Computed values

Within DFT (r2SCAN), Cd8ZnHg3S2Se10 (P1) is found to have a ΔH_f of -0.64 eV atom⁻¹.

Sc2TiSiO7 (Cm) was studied in DFT (r2SCAN), where its ΔH_f equals -3.50 eV atom⁻¹.

WSnTeSe3 (C2/m) was studied in optB88-vdW, where its ΔH_f equals -0.22 eV atom⁻¹.

Within WC, a 2D form of ZrTe2 (zirconium telluride) (P-3m1) (layer count 1) (remark: doubtful: it includes the strain energy of another functional's geometry) is found to have a ΔH_f of -0.84 eV atom⁻¹.

intermetallic CoPt2Ni (Cmmm) was studied in AM05 (remark: doubtful: it includes the strain energy of another functional's geometry), where its ΔH_f equals -0.08 eV atom⁻¹.

A 2D form of Sb2OS2 was studied in SCAN (remark: doubtful: it includes the strain energy of another functional's geometry), where its ΔH_f equals -0.62 eV atom⁻¹.

Within DFT (PBE), In5GaP6 (indium gallium phosphide) (P3m1) is found to have a ΔH_f of -0.25 eV atom⁻¹.

zincite (ZnO) was studied in SevenNet-l3i5 (machine-learned potential), where its ΔH_f equals -1.44 eV atom⁻¹. Measurements on it find a formation enthalpy of -348.3 kJ/mol (zincite, 298 K).